Calculated properties

| formula | symmetry | case | theory | surface formation energy [J m-2] |
|---|---|---|---|---|
| Ba$_{12}$HgO$_{18}$Pt$_5$(2 -3 0) surface | P-1 | - | r2SCAN | 0.65 |
| Ta$_3$Te$_2$(0 0 1) surface | C2/m | - | r2SCAN+rVV10 | 0.19 |
| ordered KHf$_{0.75}$Ti$_{2.25}$N$_4$(0 0 1) surface | P4mm | - | r2SCAN | 1.28 |
| PbSeO$_4$ (lead selenate) | I4$_1$/amd | (3 1 0) face | r2SCAN+rVV10 | 0.42 |
| FeInRh$_2$(2 2 1) surface | Fm-3m | - | r2SCAN | 1.89 |
| Ge$_3$O$_8$Zn$_2$(2 1 0) surface | P4$_3$32 | - | r2SCAN | 1.17 |
| Ti4Ru3 | R-3 | (4-3-11) surface | r2SCAN | 2.68 |
| L21 Cu$_2$InTi(2 1 0) surface | - | - | r2SCAN | 1.67 |
| K3VO3(O2) | Cm | (021) surface | r2SCAN | 0.40 |
| Sc5Te4Se4 | P1 | (011) surface | r2SCAN+rVV10 | 0.52 |
| ordered AlAs$_{0.5}$P$_{0.5}$(1 1 3) surface | P-4m2 | - | r2SCAN | 1.18 |
| La3NdNi4 | P3m1, No. 156 | (0001) surface | r2SCAN | 0.44 |